Computed values

BSe (space group Fm-3m, cubic) by r²SCAN+rVV10 => longitudinal speed of sound in a polycrystal 6.404 km/s, transverse speed of sound in a polycrystal 3.855 km/s, elastic Debye temperature 540.6 K
ScMn2Ga4 intermetallic (space group I4/mmm, tetragonal) by GGA-PBEsol => bulk modulus 118 GPa
LiSc2BiO6 (lithium scandium bismuth oxide) (space group R3, rhombohedral), -2.25% isotropic strain within the (0001) plane by BEEF-vdW => volume 12.1 Å³/atom
MoMn3B4 (molybdenum manganese boride) (space group Pm, monoclinic) by GGA-PBEsol => lattice constant a 4.209 Å, lattice constant b 2.987 Å, lattice constant c 5.540 Å, density 7.250 g/cm³, mean distance to the nearest neighbour 1.992 Å, β of the conventional cell 90.94 °